Q: What does r2SCAN+rVV10 give for C₁₈H₁₂O₆Si (P1̄, triclinic)?
A: The conduction-band effective mass at 14° from [11̄1̄] is 20 m_0 and the conduction-band effective mass at 12° from [011̄] is 26 m_0.

Q: What does r2SCAN+U+rVV10 give for Sn₃VBr₈ (R3̄m, rhombohedral)?
A: The in-plane (ab) electron effective mass is 0.45 m_0 and the effective mass of electrons along the crystallographic c axis is 43 m_0.